DFT results

noncrystalline SiO$_{2}$ surface with 4.1 OH per 100 Å², etch step (*O)SiF3 + HF(g) + iPrOH(g) → *OH + CH3(CH(CH3)(OH))(g) + SiF4(g) (HF breaking the last Si-O back bond, with iPrOH as the proton's relay; once the site has reacted with 2 HF), reacting Si initially has nearest neighbors F at 1.56, 1.57 and 1.57 Å and O at 1.60 Å and loses its bond to the one at 1.60 Å, 1.45 nm² cell | r2SCAN+rVV10 (remark: this method missed its lab check on barriers; one patch of a glass that a learned potential made; one site of one small amorphous model; the products lie above the transition state; the saddle covers only part of the step; the surface is metastable, as it has a lower form) | activation barrier (from the adsorbed state) 0.30 eV | transition-state energy (relative to the separated reactants) -1.13 eV | overall barrier (largest rise from any state to a later one, desorption included) 1.23 eV